Computed values

ScGa2AlN4 [P2/m]
functional: DFT-r2SCAN
remark: without LO-TO splitting
top optical phonon: 727 cm⁻¹

Hg6S2Se5Zn [R3m]
functional: PET-OMAD-S (machine-learned potential)
remark: without LO-TO splitting
top optical phonon: 258 cm⁻¹

B3N2P [I-4m2], -1.5% biaxial strain in the (110) plane
functional: DFT-PBEsol
remark: without LO-TO splitting
top optical phonon: 1057 cm⁻¹

Fr4ZnP2 [R-3m]
functional: DFT-HSE06
remark: without LO-TO splitting
top optical phonon: 398 cm⁻¹

GeTe2 [P-3m1], on the lattice of PtTe2
functional: DFT-PBEsol
remark: without LO-TO splitting
top optical phonon: 186 cm⁻¹

CaCuPd [Imma]
functional: PET-OMat-S (machine-learned potential)
remark: without LO-TO splitting
top optical phonon: 221 cm⁻¹

Zn3CdO4 [Pmmm]
functional: DFT-PBEsol
remark: without LO-TO splitting
top optical phonon: 508 cm⁻¹

Pb3Te5Zn2 [C2/m]
functional: DFT-PBEsol
remark: without LO-TO splitting
top optical phonon: 150 cm⁻¹

AlNbO4 [Pnc2], +2.4% uniaxial strain along [100]
functional: SevenNet-0 (machine-learned potential)
remark: without LO-TO splitting
top optical phonon: 821 cm⁻¹

full-Heusler AuBiSr2
functional: DFT-PBEsol
remark: without LO-TO splitting
top optical phonon: 118 cm⁻¹

CdPtRh2 [Cmmm], on the lattice of PtRh2Zn
functional: PET-MAD-S 1.6 (machine-learned potential)
remark: without LO-TO splitting
top optical phonon: 291 cm⁻¹

Ca2RhCuGa [Imm2], at 0.5 GPa
functional: DFT-PBEsol
remark: without LO-TO splitting
top optical phonon: 236 cm⁻¹

Na2NiO4Zn [P2/m]
functional: SOGGA
remark: without LO-TO splitting
top optical phonon: 534 cm⁻¹

AcO6ScTe [P312]
functional: DFT-PBEsol
remark: without LO-TO splitting
top optical phonon: 678 cm⁻¹

AgBiSr [I4_1md]
functional: DFT-r2SCAN
remark: without LO-TO splitting
top optical phonon: 146 cm⁻¹

Hf4ZnGeC2 [P-6m2]
functional: DFT-PBEsol
remark: without LO-TO splitting
top optical phonon: 600 cm⁻¹

MnPtSe4 [P2/m]
functional: rVV10
remark: not the ground state; without LO-TO splitting
top optical phonon: 247 cm⁻¹

CdIn2O6Si [R3], +0.75% biaxial strain in the (0001) plane
functional: DFT-r2SCAN
remark: without LO-TO splitting
top optical phonon: 693 cm⁻¹

CdF4In2 [I4/mmm]
functional: DFT (LDA)
remark: without LO-TO splitting
top optical phonon: 377 cm⁻¹

Ga6InP4Sb3 [Cm], on the lattice of InGa6As4Sb3
functional: DFT-r2SCAN
remark: without LO-TO splitting
top optical phonon: 327 cm⁻¹

MgZnSn2As4 [I-4], +2% biaxial strain in the (100) plane, other dimensions held
functional: DFT-r2SCAN
remark: without LO-TO splitting
top optical phonon: 287 cm⁻¹

Al2RhTi [P4mm]
functional: DFT-r2SCAN
remark: without LO-TO splitting
top optical phonon: 349 cm⁻¹

BrLaO2Pb [I4mm], -1% biaxial strain in the (001) plane
functional: DFT-r2SCAN
remark: without LO-TO splitting
top optical phonon: 442 cm⁻¹

CaZnSn [P63mc], at 0.5 GPa
functional: DFT (LDA)
remark: without LO-TO splitting
top optical phonon: 236 cm⁻¹

BaAgBi [P63/mmc]
functional: GAM
remark: without LO-TO splitting
top optical phonon: 98 cm⁻¹

Au3Cu2 [Immm]
functional: SevenNet-0 (machine-learned potential)
remark: doubtful: it relaxed to a cell whose proportions differ from the given one's by over 8%; without LO-TO splitting
top optical phonon: 162 cm⁻¹

YHfPt4Zn2 [P-6m2]
functional: PET-OMat-S (machine-learned potential)
remark: without LO-TO splitting
top optical phonon: 210 cm⁻¹

AlGa2P3 [I-4m2], at 3 GPa
functional: DFT-PBEsol
remark: without LO-TO splitting
top optical phonon: 461 cm⁻¹

Ba3SnO [Pm-3m], on the lattice of Sr3SnO
functional: PET-OMat-S (machine-learned potential)
remark: without LO-TO splitting
top optical phonon: 269 cm⁻¹

Pb2Sn3HgS6 [Cm]
functional: DFT-r2SCAN
remark: without LO-TO splitting
top optical phonon: 278 cm⁻¹

Cd3S3TeZn [P3m1]
functional: PET-OMAD-S (machine-learned potential)
remark: without LO-TO splitting
top optical phonon: 316 cm⁻¹

Cs2F6LiW [Fm-3m]
functional: DFT-r2SCAN
remark: without LO-TO splitting
top optical phonon: 496 cm⁻¹